{"formula": "GaF3(01-12) surface with one added formula unit of GaF3", "case": "reaction Ga(HCOO)2* + F* + HCOOH(g) → Ga(HCOO)3* + HF(g) at the added Ga atom (originally bonded to 6 F), 2.01 nm² surface cell", "xc": "ωB97M-V//r2SCAN+rVV10", "remark": "not checked against measurements; a state is an ion pair, not a neutral adsorbed molecule; a state may be metastable", "reaction energy of the ligand uptake step [eV]": -0.05}
{"formula": "β-ZrF4(100)", "case": "reaction Zr(CH3CN)* + CH3CN(g) → Zr(CH3CN)2* at a top Zr atom (originally bonded to 6 F), 1.54 nm² cell", "xc": "r2SCAN+rVV10", "remark": "not checked against measurements", "reaction energy of the ligand uptake step [eV]": -1.02}
{"formula": "alpha-AlF3 (01-12), 5-fold coordinated site", "case": "reaction Al(OH)2* + F* + H2O(g) → Al(OH)3* + HF(g) at a top Al atom (originally bonded to 5 F), 1.92 nm² surface cell", "xc": "RPBE//r2SCAN+rVV10", "remark": "not checked against measurements", "reaction energy of the ligand uptake step [eV]": 0.58}
{"formula": "CaF2(111)", "case": "reaction Ca* + F* + HI(g) → CaI* + HF(g) at a top Ca atom (originally bonded to 7 F), 1.52 nm² surface cell", "xc": "ωB97M-V//r2SCAN+rVV10", "remark": "not checked against measurements", "reaction energy of the ligand uptake step [eV]": -0.22}
{"formula": "ZnF2(110)", "case": "reaction Zn* + en(g) → Zn(en)* (en = ethylenediamine) at a top Zn atom (originally bonded to 5 F), 1.65 nm² surface cell", "xc": "rev-vdW-DF2//r2SCAN+rVV10", "remark": "not checked against measurements", "reaction energy of the ligand uptake step [eV]": -2.78}
{"formula": "SnO2(110) (rutile, fluorinated, F coverage 9.3 nm⁻²)", "case": "reaction Sn(NH3)* + NH3(g) → Sn(NH3)2* at a top Sn atom (originally bonded to 5 O and 1 F), 1.29 nm² surface cell", "xc": "ωB97M-V//r2SCAN+rVV10", "remark": "not checked against measurements; a state may be metastable; sensitive to the slab's thickness", "reaction energy of the ligand uptake step [eV]": 0.52}
{"formula": "HfF4(-111)", "case": "reaction Hf* + F* + C2H6(g) → Hf(C2H5)* + HF(g) at a top Hf atom (originally bonded to 6 F), 1.78 nm² surface cell", "xc": "RPBE//r2SCAN+rVV10", "remark": "not checked against measurements", "reaction energy of the ligand uptake step [eV]": 2.76}
{"formula": "ZrF4 (amorphous)", "case": "reaction Zr(acac)3* + F* + Hacac(g) → Zr(acac)4* + HF(g) at a top Zr atom (originally bonded to 6 F), 1.39 nm² surface cell", "xc": "ωB97M-V//r2SCAN+rVV10", "remark": "not checked against measurements; a state may be metastable; crowded by its periodic images; one site of one small amorphous model", "reaction energy of the ligand uptake step [eV]": 0.90}